Relaxed structures from a DFT study of Pb on Mg's site in MgZn7Se8 (F-43m)

They can include metastable forms and reference structures, such as a clean host or a free molecule. Learned potentials proposed many of the starting structures, and made any amorphous part.

A periodic cell (Mg3PbSe32Zn28, charge +2), relaxed in r2SCAN:
64
Lattice="0 11.4043 0 -11.4043 0 0 0 0 11.4043" pbc="T T T"
Pb -0.016 11.386 0.015
Zn -2.902 2.903 0.057
Zn -8.498 8.501 0.057
Se -4.285 1.427 1.422
Se -1.425 4.29 1.423
Se -9.974 7.118 1.422
Se -7.112 9.977 1.423
Se -9.872 1.533 1.506
Se -7.158 4.243 1.459
Se -4.248 7.153 1.47
Se -1.549 9.854 1.55
Zn -2.921 0.061 2.918
Zn -5.701 2.859 2.858
Zn -0.064 2.901 2.901
Zn -8.546 5.697 2.856
Zn -2.863 5.695 2.861
Zn -11.338 8.486 2.916
Zn -5.71 8.537 2.861
Zn -8.5 11.346 2.897
Se -7.16 1.464 4.233
Se -9.94 4.239 4.233
Se -1.471 7.153 4.248
Se -4.251 9.927 4.25
Se -1.425 1.425 4.285
Se -4.275 4.275 4.276
Se -7.129 7.123 4.274
Se -9.973 9.979 4.283
Mg -5.703 0.009 5.701
Zn -8.538 2.864 5.69
Zn -2.859 2.859 5.702
Mg -11.391 5.7 5.7
Zn -5.701 5.701 5.699
Zn -8.541 8.543 5.699
Zn -2.861 8.539 5.709
Zn -11.403 11.402 5.701
Se -9.967 1.432 7.101
Se -7.121 4.279 7.119
Se -4.275 7.123 7.126
Se -1.423 9.977 7.112
Se -4.236 1.464 7.158
Se -1.458 4.242 7.158
Se -9.935 7.165 7.157
Se -7.157 9.941 7.158
Zn -8.495 0.07 8.494
Zn -11.326 2.905 8.495
Zn -5.695 2.862 8.536
Zn -8.535 5.707 8.535
Zn -2.858 5.697 8.542
Zn -5.698 8.542 8.542
Zn -0.056 8.497 8.496
Zn -2.9 11.344 8.497
Se -1.505 1.532 9.869
Se -4.236 4.24 9.936
Se -7.16 7.167 9.935
Se -9.87 9.894 9.868
Se -7.103 1.432 9.967
Se -9.967 4.3 9.968
Se -1.423 7.117 9.973
Se -4.281 9.979 9.974
Zn -8.494 2.907 11.328
Zn -2.911 8.488 11.34
Mg -5.701 5.701 11.39
Zn 0.001 5.7 11.403
Zn -5.701 11.402 11.402

A periodic cell (Mg3PbSe32Zn28), relaxed in r2SCAN with forces of up to 0.19 eV/Å left:
64
Lattice="0 11.4043 0 -11.4043 0 0 0 0 11.4043" pbc="T T T"
Zn -8.503 2.9 0.034
Zn -2.942 2.916 0.024
Mg -5.671 5.738 0.002
Zn -8.495 8.473 0.028
Se -4.302 1.438 1.432
Se -1.429 4.276 1.428
Se -9.967 7.103 1.432
Se -4.218 7.184 1.448
Se -7.124 9.974 1.432
Se -7.106 4.299 1.468
Se -1.511 9.894 1.512
Se -9.734 1.667 1.734
Zn -2.841 5.726 2.841
Zn -5.675 8.558 2.844
Zn -2.852 0.036 2.852
Zn -5.705 2.877 2.875
Zn -0.024 2.916 2.941
Zn -8.527 5.7 2.875
Zn -11.367 8.555 2.85
Zn -8.486 11.377 2.942
Se -1.448 7.184 4.218
Se -4.221 9.955 4.22
Se -1.432 1.439 4.302
Se -7.123 1.485 4.289
Se -9.92 4.282 4.288
Se -4.263 4.308 4.263
Se -7.097 7.142 4.265
Se -9.965 9.972 4.303
Zn -11.402 0.003 5.717
Zn -8.556 2.85 5.731
Zn -2.875 2.877 5.705
Zn -5.698 5.706 5.697
Mg -0.002 5.738 5.671
Zn -8.53 8.528 5.709
Zn -2.845 8.558 5.674
Mg -5.671 11.4 5.671
Se -9.982 1.424 7.15
Se -4.289 1.485 7.123
Se -7.123 4.285 7.123
Se -1.468 4.299 7.106
Se -9.924 7.121 7.13
Se -4.265 7.141 7.097
Se -7.11 9.937 7.11
Se -1.432 9.974 7.124
Zn -0.034 2.901 8.502
Zn -2.875 5.7 8.528
Zn -5.709 8.528 8.53
Zn -0.028 8.473 8.494
Zn -8.505 11.374 8.505
Zn -2.942 11.377 8.485
Zn -5.731 2.85 8.556
Zn -8.559 5.674 8.558
Se -1.735 1.667 9.733
Se -9.744 9.684 9.743
Se -4.289 4.282 9.921
Se -7.131 7.121 9.924
Se -7.15 1.424 9.981
Se -9.982 4.252 9.982
Se -1.432 7.103 9.966
Se -4.303 9.972 9.965
Pb -11.271 0.145 11.271
Zn -5.718 0.003 11.401
Zn -11.401 5.687 11.401
Zn -2.85 8.556 11.367

A periodic cell (Mg3PbSe32Zn28, charge +1, atomic moments summing to 0.7 μB), relaxed in r2SCAN with forces of up to 0.21 eV/Å left:
64
Lattice="0 11.4043 0 -11.4043 0 0 0 0 11.4043" pbc="T T T"
Zn -2.904 2.917 0.032
Zn -8.49 8.504 0.03
Se -4.274 1.436 1.424
Se -1.42 4.297 1.42
Se -9.969 7.133 1.423
Se -7.11 9.986 1.418
Se -7.14 4.267 1.457
Se -4.262 7.145 1.466
Se -9.807 1.599 1.589
Se -1.605 9.799 1.606
Zn -2.911 0.038 2.911
Zn -5.692 2.877 2.852
Zn -0.032 2.917 2.904
Zn -8.529 5.717 2.852
Zn -2.857 5.707 2.857
Zn -11.365 8.494 2.912
Zn -5.701 8.551 2.857
Zn -8.49 11.372 2.903
Se -7.136 1.482 4.245
Se -9.923 4.272 4.245
Se -1.425 1.436 4.274
Se -4.271 4.291 4.271
Se -7.116 7.136 4.27
Se -1.466 7.145 4.262
Se -4.262 9.939 4.262
Se -9.971 9.982 4.275
Zn -11.395 0.012 5.695
Mg -5.697 0.017 5.697
Zn -8.532 2.874 5.693
Zn -2.852 2.877 5.692
Mg -11.389 5.708 5.697
Zn -5.693 5.714 5.693
Zn -8.528 8.556 5.691
Zn -2.857 8.551 5.7
Se -9.961 1.442 7.112
Se -4.245 1.482 7.136
Se -7.114 4.291 7.114
Se -1.457 4.267 7.139
Se -4.271 7.136 7.115
Se -9.924 7.161 7.133
Se -7.137 9.95 7.138
Se -1.418 9.986 7.109
Zn -8.501 0.035 8.501
Zn -11.364 2.909 8.497
Zn -5.694 2.874 8.532
Zn -8.531 5.716 8.531
Zn -2.852 5.717 8.528
Zn -0.03 8.504 8.49
Zn -5.691 8.556 8.528
Zn -2.903 11.372 8.49
Se -1.589 1.6 9.807
Se -9.813 9.819 9.812
Se -4.246 4.272 9.922
Se -7.133 7.161 9.924
Se -7.113 1.442 9.961
Se -9.962 4.297 9.962
Se -1.423 7.133 9.969
Se -4.275 9.982 9.97
Zn -5.696 0.012 11.395
Zn -8.498 2.909 11.364
Zn -11.395 5.712 11.395
Mg -5.697 5.708 11.389
Zn -2.912 8.494 11.366
Pb -11.403 11.384 11.4

A periodic cell (Mg3PbSe32Zn28), relaxed in r2SCAN with forces of up to 0.15 eV/Å left:
64
Lattice="0 11.4043 0 -11.4043 0 0 0 0 11.4043" pbc="T T T"
Zn -8.512 2.894 0.007
Zn -2.927 2.895 0.011
Zn -8.511 8.485 0.013
Se -4.293 1.418 1.424
Se -1.435 4.267 1.421
Se -9.983 7.11 1.425
Se -7.134 9.97 1.424
Se -7.128 4.274 1.464
Se -4.265 7.139 1.459
Se -1.61 9.793 1.601
Se -9.758 1.643 1.671
Zn -2.866 5.69 2.841
Zn -5.713 8.536 2.843
Zn -2.892 0.007 2.889
Zn -5.707 2.853 2.854
Zn -0.015 2.898 2.91
Zn -8.547 5.692 2.855
Zn -11.394 8.511 2.887
Zn -8.505 11.386 2.912
Se -1.476 7.135 4.248
Se -4.272 9.93 4.249
Se -1.435 1.429 4.281
Se -7.138 1.476 4.272
Se -9.93 4.266 4.274
Se -4.282 4.279 4.265
Se -7.128 7.123 4.267
Se -9.976 9.968 4.283
Zn -8.561 2.843 5.721
Zn -2.875 2.852 5.694
Zn -5.718 5.687 5.69
Mg -0.004 5.709 5.687
Zn -8.553 8.529 5.698
Zn -2.871 8.534 5.687
Mg -5.701 11.401 5.688
Zn -0.018 11.387 5.7
Se -9.992 1.414 7.13
Se -4.285 1.47 7.126
Se -7.133 4.272 7.123
Se -1.476 4.273 7.113
Se -9.936 7.122 7.131
Se -4.287 7.118 7.109
Se -7.136 9.93 7.118
Se -1.442 9.962 7.119
Zn -5.726 2.841 8.548
Zn -0.013 2.895 8.504
Zn -8.564 5.678 8.549
Zn -2.872 5.689 8.532
Zn -5.716 8.532 8.532
Zn -0.024 8.485 8.5
Zn -8.513 11.394 8.507
Zn -2.922 11.379 8.495
Se -1.69 1.65 9.742
Se -9.765 9.729 9.756
Se -4.287 4.268 9.922
Se -7.143 7.123 9.922
Se -7.141 1.421 9.978
Se -9.985 4.264 9.977
Se -1.441 7.111 9.965
Se -4.293 9.963 9.964
Pb -11.378 0.047 11.362
Mg -5.701 5.709 11.395
Zn -0.016 5.686 11.396
Zn -2.894 8.509 11.385
Zn -5.718 11.389 11.395

A periodic cell (Mg7PbSe64Zn56, charge +2), relaxed in r2SCAN:
128
Lattice="-11.4043 0 11.4043 0 11.4043 11.4043 -11.4043 11.4043 0" pbc="T T T"
Zn -2.92 2.922 0.076
Zn -8.488 8.492 0.082
Zn -2.916 0.077 2.916
Zn -5.724 2.873 2.874
Zn -0.078 2.921 2.919
Zn -8.53 5.68 2.874
Zn -2.873 5.725 2.873
Zn -11.32 8.49 2.917
Zn -5.678 8.53 2.873
Zn -8.482 11.324 2.92
Se -4.278 4.278 4.279
Se -7.123 7.123 4.28
Se -9.969 9.972 4.306
Se -12.834 12.834 4.302
Zn -8.528 2.874 5.68
Zn -2.874 2.874 5.724
Mg -11.403 5.702 5.7
Zn -5.7 5.704 5.701
Zn -8.53 8.53 5.725
Zn -2.873 8.53 5.679
Zn -14.251 8.561 5.716
Zn -11.404 11.407 5.734
Mg -5.701 11.402 5.701
Zn -8.559 14.255 5.72
Mg -11.401 17.106 5.704
Se -7.123 4.279 7.124
Se -4.278 7.123 7.124
Se -12.83 9.978 7.133
Se -9.977 12.831 7.135
Se -9.948 7.156 7.158
Se -7.158 9.948 7.159
Se -15.651 12.858 7.156
Se -12.859 15.649 7.157
Zn -8.489 0.08 8.489
Zn -11.323 2.923 8.482
Zn -5.68 2.875 8.529
Zn -8.529 5.725 8.53
Zn -2.874 5.68 8.53
Zn -5.724 8.53 8.531
Zn -0.08 8.492 8.488
Zn -2.92 11.324 8.48
Zn -14.25 5.726 8.554
Zn -17.092 8.563 8.555
Zn -11.394 8.559 8.551
Zn -14.253 11.417 8.552
Zn -8.554 11.399 8.554
Zn -11.413 14.257 8.556
Zn -5.722 14.255 8.557
Zn -8.559 17.096 8.559
Se -7.156 7.156 9.95
Se -9.942 9.944 9.943
Se -12.861 12.863 9.945
Se -15.65 15.649 9.948
Se -9.973 4.301 9.974
Se -12.829 7.137 9.976
Se -15.673 9.979 9.975
Se -4.302 9.972 9.971
Se -18.506 12.835 9.973
Se -7.134 12.831 9.977
Se -9.977 15.675 9.977
Se -12.835 18.503 9.971
Zn -8.484 2.921 11.325
Zn -2.914 8.49 11.324
Pb -11.408 0.016 11.405
Zn -11.403 5.739 11.403
Zn -14.254 8.558 11.41
Zn -8.55 8.558 11.394
Zn -17.072 11.408 11.402
Mg -11.402 11.403 11.403
Zn -5.733 11.407 11.403
Zn -14.25 14.258 11.394
Zn -8.555 14.257 11.412
Mg -17.103 17.106 11.405
Zn -11.403 17.079 11.404
Mg -5.703 17.107 11.402
Se -12.833 4.301 12.832
Se -9.975 7.137 12.829
Se -18.501 9.973 12.836
Se -7.131 9.978 12.83
Se -15.671 12.833 12.829
Se -4.3 12.835 12.834
Se -12.829 15.676 12.83
Se -9.969 18.503 12.837
Se -15.649 7.157 12.857
Se -12.862 9.945 12.863
Se -21.265 12.937 12.946
Se -9.944 12.863 12.862
Se -18.564 15.649 12.873
Se -7.157 15.649 12.86
Se -15.644 18.569 12.87
Se -12.928 21.274 12.933
Zn -8.555 5.725 14.25
Zn -5.715 8.56 14.25
Zn -17.086 14.257 14.247
Zn -11.393 14.259 14.25
Zn -14.249 17.097 14.249
Zn -11.41 8.558 14.254
Zn -14.252 11.401 14.251
Zn -8.551 11.416 14.252
Se -12.857 7.156 15.65
Se -15.647 9.949 15.648
Se -18.563 12.878 15.646
Se -21.336 15.648 15.645
Se -12.87 18.569 15.645
Se -15.645 21.341 15.645
Se -9.975 9.979 15.672
Se -12.828 12.833 15.671
Se -7.155 12.858 15.652
Se -9.947 15.649 15.65
Se -15.679 15.686 15.679
Se -18.529 18.534 15.681
Zn -8.556 8.563 17.091
Zn -11.402 11.408 17.071
Zn -14.248 14.258 17.084
Zn -17.106 17.111 17.106
Mg -17.106 22.804 17.107
Se -12.835 9.973 18.502
Se -9.972 12.835 18.506
Se -18.533 15.684 18.532
Se -15.681 18.535 18.529
Se -15.646 12.879 18.562
Se -12.874 15.65 18.563
Se -21.34 18.571 18.567
Se -18.568 21.342 18.568
Se -12.945 12.941 21.262
Se -15.647 15.65 21.334
Se -18.568 18.571 21.341
Se -21.28 21.276 21.282

A periodic cell (Mg7PbSe64Zn56, charge +1, atomic moments summing to 0.7 μB), relaxed in r2SCAN:
128
Lattice="-11.4043 0 11.4043 0 11.4043 11.4043 -11.4043 11.4043 0" pbc="T T T"
Zn -2.915 2.91 0.041
Mg -5.704 5.699 0.015
Zn -8.498 8.493 0.044
Zn -2.918 0.03 2.918
Zn -5.72 2.863 2.869
Zn -0.041 2.909 2.914
Zn -8.541 5.686 2.868
Zn -2.869 5.717 2.869
Zn -11.371 8.485 2.918
Zn -5.688 8.536 2.868
Zn -8.496 11.358 2.913
Se -4.282 4.276 4.282
Se -7.126 7.12 4.282
Se -9.974 9.965 4.298
Se -12.84 12.831 4.297
Mg -5.706 0.007 5.707
Zn -8.542 2.861 5.691
Zn -2.869 2.864 5.72
Mg -11.391 5.695 5.706
Zn -5.705 5.7 5.705
Mg -0.014 5.699 5.705
Zn -8.541 8.535 5.72
Zn -2.868 8.535 5.688
Zn -14.256 8.551 5.719
Zn -11.406 11.403 5.721
Mg -5.703 11.384 5.704
Zn -8.555 14.252 5.717
Se -7.128 4.274 7.128
Se -4.281 7.12 7.127
Se -12.833 9.975 7.136
Se -9.98 12.827 7.135
Se -9.949 7.158 7.166
Se -7.165 9.942 7.165
Se -15.65 12.857 7.166
Se -12.864 15.642 7.165
Zn -8.5 0.036 8.5
Zn -11.366 2.909 8.495
Zn -5.692 2.862 8.542
Zn -8.541 5.714 8.542
Zn -2.869 5.685 8.541
Zn -5.72 8.535 8.541
Zn -0.044 8.493 8.498
Zn -2.914 11.358 8.495
Zn -14.257 5.713 8.557
Zn -17.1 8.553 8.559
Zn -11.402 8.555 8.557
Zn -14.255 11.409 8.558
Zn -8.558 11.399 8.557
Zn -11.411 14.252 8.559
Zn -5.718 14.252 8.555
Zn -8.557 17.094 8.557
Se -9.948 9.943 9.948
Se -15.648 15.64 9.948
Se -9.975 4.29 9.976
Se -12.832 7.13 9.98
Se -7.165 7.157 9.95
Se -15.678 9.975 9.98
Se -4.297 9.965 9.975
Se -18.517 12.83 9.976
Se -7.135 12.827 9.981
Se -12.863 12.858 9.95
Se -9.98 15.673 9.981
Se -12.84 18.509 9.975
Zn -8.496 2.908 11.366
Zn -11.408 5.719 11.408
Mg -5.705 5.695 11.392
Zn -2.918 8.485 11.371
Zn -14.255 8.556 11.41
Zn -8.557 8.555 11.401
Zn -17.092 11.401 11.408
Mg -11.404 11.401 11.405
Zn -5.721 11.403 11.406
Zn -14.254 14.251 11.402
Zn -8.559 14.252 11.41
Zn -11.407 17.089 11.406
Pb -11.41 22.802 11.408
Se -12.839 4.29 12.84
Se -9.98 7.13 12.832
Se -18.514 9.965 12.84
Se -7.136 9.975 12.833
Se -15.678 12.827 12.832
Se -4.296 12.831 12.84
Se -12.832 15.671 12.832
Se -9.974 18.509 12.841
Se -15.647 7.16 12.863
Se -12.862 9.945 12.863
Se -9.949 12.858 12.864
Se -7.165 15.642 12.864
Se -18.548 15.663 12.876
Se -15.674 18.537 12.878
Se -21.22 12.987 12.998
Se -12.997 21.209 12.998
Zn -8.557 5.712 14.257
Zn -11.41 8.556 14.255
Zn -5.72 8.551 14.256
Zn -14.254 11.4 14.253
Zn -8.558 11.409 14.255
Zn -17.098 14.251 14.258
Zn -11.402 14.252 14.254
Zn -14.257 17.09 14.257
Se -12.862 7.159 15.648
Se -15.646 9.943 15.646
Se -9.947 15.64 15.648
Se -9.98 9.975 15.678
Se -12.832 12.827 15.678
Se -18.547 12.866 15.672
Se -7.165 12.857 15.65
Se -21.341 15.663 15.672
Se -15.684 15.675 15.684
Se -18.536 18.528 15.685
Se -12.877 18.536 15.675
Se -15.673 21.331 15.674
Zn -8.559 8.553 17.099
Zn -11.409 11.401 17.091
Zn -14.258 14.251 17.097
Zn -17.109 17.106 17.108
Se -12.84 9.965 18.515
Se -9.975 12.83 18.517
Se -15.671 12.867 18.547
Se -18.535 15.678 18.534
Se -12.876 15.664 18.547
Se -15.685 18.528 18.537
Se -21.344 18.543 18.551
Se -18.552 21.336 18.552
Se -13 12.99 21.218
Se -21.225 21.215 21.226
Se -15.672 15.664 21.341
Se -18.55 18.542 21.345

A periodic cell (Mg7PbSe64Zn56), relaxed in r2SCAN:
128
Lattice="-11.4043 0 11.4043 0 11.4043 11.4043 -11.4043 11.4043 0" pbc="T T T"
Zn -2.916 2.916 0.02
Mg -5.703 5.701 0.028
Zn -8.492 8.496 0.011
Zn -2.896 0.014 2.903
Zn -5.712 2.859 2.865
Zn -0.013 2.916 2.918
Zn -8.548 5.698 2.862
Zn -2.859 5.713 2.865
Zn -11.393 8.517 2.896
Zn -5.697 8.549 2.861
Zn -8.498 11.4 2.912
Se -4.279 4.277 4.286
Se -7.126 7.124 4.285
Se -9.97 9.976 4.291
Se -12.834 12.839 4.294
Mg -5.691 0.02 5.697
Zn -8.548 2.857 5.702
Zn -2.859 2.858 5.716
Mg -11.381 5.71 5.696
Zn -5.703 5.702 5.71
Mg -0.02 5.7 5.707
Zn -8.549 8.549 5.713
Zn -2.856 8.549 5.702
Zn -14.251 8.556 5.708
Zn -11.403 11.408 5.712
Mg -5.701 11.38 5.706
Zn -8.549 14.259 5.714
Se -7.127 4.276 7.134
Se -4.278 7.124 7.133
Se -12.827 9.981 7.135
Se -9.977 12.831 7.135
Se -9.943 7.164 7.169
Se -7.165 9.943 7.17
Se -15.644 12.864 7.171
Se -12.865 15.643 7.171
Zn -11.403 2.911 8.505
Zn -0.002 8.499 8.501
Zn -19.897 11.408 8.5
Zn -2.904 11.403 8.505
Zn -5.697 2.857 8.555
Zn -14.255 5.716 8.551
Zn -8.548 5.711 8.554
Zn -2.856 5.697 8.554
Zn -5.71 8.549 8.554
Zn -17.096 8.554 8.552
Zn -11.402 8.559 8.558
Zn -14.251 11.409 8.559
Zn -8.556 11.407 8.559
Zn -11.404 14.255 8.56
Zn -5.71 14.261 8.552
Zn -8.548 17.101 8.553
Se -15.642 15.642 9.949
Se -9.971 4.285 9.98
Se -12.827 7.133 9.983
Se -7.164 7.164 9.95
Se -9.945 9.948 9.951
Se -15.675 9.981 9.982
Se -4.286 9.976 9.977
Se -18.526 12.837 9.981
Se -7.131 12.831 9.981
Se -12.858 12.861 9.953
Se -9.977 15.677 9.981
Se -12.831 18.523 9.976
Pb -11.377 0.019 11.387
Zn -8.5 2.91 11.411
Zn -11.404 5.71 11.409
Mg -5.691 5.709 11.388
Zn -2.892 8.515 11.397
Zn -14.253 8.558 11.409
Zn -8.553 8.559 11.407
Zn -17.101 11.407 11.408
Mg -11.402 11.403 11.407
Zn -5.708 11.409 11.408
Zn -14.25 14.255 11.407
Zn -8.557 14.255 11.408
Zn -11.401 17.103 11.407
Se -12.838 4.29 12.844
Se -9.976 7.133 12.833
Se -18.523 9.974 12.841
Se -7.13 9.98 12.834
Se -15.675 12.831 12.833
Se -4.289 12.837 12.844
Se -12.828 15.678 12.833
Se -9.971 18.524 12.838
Se -15.644 7.166 12.871
Se -12.859 9.949 12.865
Se -9.948 12.86 12.863
Se -7.167 15.643 12.871
Se -18.523 15.688 12.878
Se -15.67 18.542 12.875
Se -13.02 21.201 13.024
Se -21.17 13.055 13.062
Zn -8.548 5.714 14.26
Zn -11.405 8.557 14.258
Zn -5.704 8.555 14.257
Zn -14.253 11.407 14.257
Zn -8.555 11.408 14.256
Zn -17.097 14.262 14.261
Zn -11.402 14.256 14.254
Zn -14.253 17.107 14.258
Se -15.642 9.941 15.648
Se -7.166 12.864 15.65
Se -9.942 15.642 15.647
Se -12.865 7.165 15.651
Se -9.977 9.98 15.68
Se -12.827 12.831 15.68
Se -18.527 12.878 15.687
Se -21.331 15.684 15.688
Se -15.677 15.687 15.681
Se -18.525 18.534 15.681
Se -12.869 18.542 15.675
Se -15.671 21.338 15.676
Zn -8.547 8.553 17.1
Zn -11.403 11.407 17.106
Zn -14.257 14.263 17.1
Zn -17.103 17.112 17.107
Se -12.834 9.973 18.529
Se -9.973 12.836 18.532
Se -15.681 12.878 18.532
Se -18.527 15.684 18.531
Se -12.872 15.689 18.527
Se -21.333 18.529 18.531
Se -15.676 18.536 18.53
Se -18.522 21.339 18.526
Se -13.053 13.056 21.18
Se -21.156 21.159 21.166
Se -15.683 15.687 21.336
Se -18.525 18.528 21.337

A periodic cell (Mg3PbSe32Zn28), relaxed in r2SCAN with forces of up to 0.11 eV/Å left:
64
Lattice="0 11.4043 0 -11.4043 0 0 0 0 11.4043" pbc="T T T"
Zn -2.921 2.935 0.024
Zn -8.461 8.477 0.022
Zn -2.905 8.501 0.02
Se -4.281 1.434 1.429
Se -7.165 4.24 1.446
Se -1.433 4.299 1.432
Se -9.969 7.124 1.427
Se -7.105 9.97 1.432
Se -4.289 7.114 1.47
Se -9.844 1.56 1.578
Se -1.639 9.767 1.668
Zn -5.731 2.843 2.839
Zn -8.563 5.674 2.84
Zn -2.905 0.023 2.923
Zn -0.033 2.87 2.882
Zn -2.877 5.698 2.875
Zn -11.382 8.501 2.92
Zn -5.705 8.527 2.875
Zn -8.533 11.373 2.883
Se -7.162 1.462 4.245
Se -9.944 4.241 4.244
Se -1.437 1.435 4.302
Se -4.302 4.267 4.262
Se -7.136 7.103 4.262
Se -1.477 7.131 4.275
Se -4.272 9.925 4.276
Se -9.97 9.967 4.301
Mg -5.719 0.004 5.674
Zn -8.574 2.832 5.69
Zn -2.878 2.878 5.706
Mg -11.401 5.683 5.674
Zn -5.721 5.683 5.687
Zn -8.527 8.526 5.704
Zn -2.858 8.543 5.722
Zn -0.012 11.392 5.723
Se -9.98 1.419 7.136
Se -4.296 1.478 7.108
Se -7.141 4.264 7.097
Se -1.474 4.284 7.124
Se -9.927 7.106 7.107
Se -4.286 7.113 7.107
Se -7.117 9.929 7.121
Se -1.431 9.973 7.146
Zn -2.922 0.021 8.499
Zn -5.715 2.87 8.53
Zn -0.002 2.906 8.506
Zn -8.538 5.685 8.53
Zn -2.859 5.718 8.543
Zn -11.381 8.483 8.497
Zn -5.685 8.537 8.537
Zn -8.488 11.402 8.508
Se -1.683 1.686 9.758
Se -9.71 9.717 9.754
Se -4.282 4.285 9.915
Se -7.115 7.114 9.913
Se -7.111 1.426 9.967
Se -9.981 4.288 9.966
Se -1.432 7.138 9.97
Se -4.27 9.969 9.968
Pb -0.055 11.342 11.309
Zn -8.545 2.858 11.375
Mg -5.719 5.68 11.403
Zn -0.009 5.718 11.398
Zn -5.685 11.395 11.398

A periodic cell (Mg3PbSe32Zn28, charge +2), relaxed in HSE06:
64
Lattice="0 11.4043 0 -11.4043 0 0 0 0 11.4043" pbc="T T T"
Pb -0.014 11.388 0.012
Zn -2.909 2.91 0.066
Zn -8.491 8.492 0.065
Se -4.285 1.425 1.422
Se -1.423 4.29 1.422
Se -9.977 7.116 1.421
Se -7.111 9.979 1.422
Se -9.886 1.516 1.498
Se -7.158 4.243 1.454
Se -4.248 7.153 1.464
Se -1.53 9.87 1.53
Zn -2.923 0.068 2.922
Zn -5.7 2.862 2.856
Zn -0.069 2.909 2.908
Zn -8.541 5.7 2.856
Zn -2.863 5.694 2.862
Zn -11.332 8.48 2.921
Zn -5.709 8.537 2.862
Zn -8.492 11.336 2.907
Se -7.157 1.463 4.235
Se -9.939 4.243 4.235
Se -1.465 7.153 4.247
Se -4.249 9.934 4.248
Se -1.424 1.424 4.285
Se -4.276 4.274 4.276
Se -7.127 7.124 4.275
Se -9.976 9.979 4.284
Mg -5.701 0.007 5.7
Zn -8.537 2.864 5.694
Zn -2.858 2.862 5.7
Mg -11.394 5.7 5.7
Zn -5.7 5.7 5.7
Zn -8.539 8.544 5.699
Zn -2.863 8.538 5.708
Zn -11.403 11.402 5.701
Se -9.971 1.43 7.103
Se -7.122 4.279 7.12
Se -4.276 7.124 7.126
Se -1.423 9.978 7.11
Se -4.236 1.462 7.156
Se -1.455 4.243 7.158
Se -9.938 7.165 7.156
Se -7.157 9.945 7.157
Zn -8.489 0.077 8.488
Zn -11.322 2.912 8.489
Zn -5.696 2.863 8.536
Zn -8.536 5.705 8.536
Zn -2.857 5.7 8.539
Zn -5.699 8.543 8.539
Zn -0.066 8.492 8.491
Zn -2.908 11.335 8.491
Se -1.499 1.517 9.884
Se -4.237 4.244 9.937
Se -7.157 7.165 9.937
Se -9.885 9.901 9.884
Se -7.104 1.43 9.97
Se -9.97 4.297 9.97
Se -1.422 7.116 9.976
Se -4.284 9.979 9.975
Zn -8.489 2.912 11.323
Zn -2.92 8.48 11.332
Mg -5.7 5.701 11.393
Zn 0.001 5.699 11.402
Zn -5.701 11.402 11.402

A periodic cell (Mg3PbSe32Zn28, charge +1, net moment 1 μB), relaxed in HSE06:
64
Lattice="0 11.4043 0 -11.4043 0 0 0 0 11.4043" pbc="T T T"
Zn -2.897 2.912 0.028
Zn -8.493 8.508 0.029
Pb -0.008 11.396 0.006
Se -4.276 1.438 1.417
Se -1.419 4.292 1.418
Se -9.968 7.13 1.418
Se -7.114 9.988 1.418
Se -7.136 4.269 1.454
Se -4.257 7.149 1.461
Se -9.819 1.587 1.565
Se -1.588 9.817 1.588
Zn -5.695 2.868 2.85
Zn -8.538 5.711 2.85
Zn -2.905 0.048 2.905
Zn -0.029 2.912 2.897
Zn -2.853 5.704 2.852
Zn -11.358 8.5 2.906
Zn -5.702 8.554 2.852
Zn -8.494 11.377 2.898
Se -7.14 1.478 4.249
Se -9.928 4.266 4.249
Se -1.417 1.438 4.276
Se -4.27 4.285 4.27
Se -7.121 7.137 4.269
Se -1.462 7.149 4.256
Se -4.256 9.945 4.256
Se -9.969 9.989 4.276
Zn -11.398 0.009 5.697
Mg -5.695 0.019 5.695
Zn -8.539 2.867 5.699
Zn -2.85 2.868 5.695
Mg -11.388 5.71 5.695
Zn -5.696 5.711 5.695
Zn -8.538 8.556 5.695
Zn -2.852 8.554 5.702
Se -9.969 1.437 7.111
Se -4.25 1.478 7.139
Se -7.118 4.288 7.118
Se -1.454 4.27 7.136
Se -4.269 7.137 7.121
Se -9.928 7.156 7.139
Se -7.136 9.952 7.136
Se -1.418 9.988 7.114
Zn -8.496 0.047 8.495
Zn -11.358 2.911 8.495
Zn -5.699 2.867 8.539
Zn -8.539 5.708 8.539
Zn -2.85 5.711 8.538
Zn -0.029 8.508 8.493
Zn -5.695 8.556 8.538
Zn -2.898 11.377 8.493
Se -1.565 1.587 9.818
Se -9.821 9.842 9.821
Se -4.25 4.266 9.928
Se -7.139 7.156 9.928
Se -7.111 1.437 9.969
Se -9.969 4.295 9.968
Se -1.418 7.13 9.968
Se -4.276 9.989 9.969
Zn -5.698 0.009 11.397
Zn -8.495 2.911 11.358
Zn -11.398 5.709 11.397
Mg -5.695 5.71 11.387
Zn -2.906 8.5 11.358
